DFT results

β-Ga2O3 (space group C2/m), Al on Ga's site next to interstitial Ga, charge +3, on the Ga site with 4 O at 1.84 to 1.87 Å, atom: Al with 6 O at 1.79 to 2.14 Å and 1 Ga at 2.49 Å, part of the defect by r²SCAN -> ground-state Bader charge of Al 2.51 e
monoclinic ZrO2 (space group P21/c), N on O's site, charge +2, spin 1/2, on the O site with 3 Zr at a mean 2.09 Å, about C1 symmetry, nucleus: Zr with 6 O at 2.06 to 2.27 Å and 1 N at 2.26 Å, 2.26 Å from the atom with the most spin by r²SCAN on HSE06 geometries (remark: the isotropic part is numerically unsure by about 3 MHz; the isotropic part lacks core polarization; in a test radical the isotropic part was over 25% off the all-electron value) -> isotropic ⁹¹Zr HFCC 9.97 MHz